DFT results

Hg3Zn3S5Se (P3m1) by BLYP -> calculated Eg^dir 0.270 eV
Ti3Mo5 (Amm2) by PBEsol -> softest optical mode frequency at q = 0 (negative if unstable) 136.0 cm-1, total EPC strength λ 0.701, electronic MFP λe (T = 300 K) 3.520 nm
Au2 Cr1 O2 (P-3m1), -0.5% biaxial strain in the (0001) plane by r2SCAN+rVV10 -> calculated E_gap 0.00 eV
Hf1 Te6 Ti1 Zr1 (R3) by optB88-vdW -> E_f -0.86 eV atom⁻¹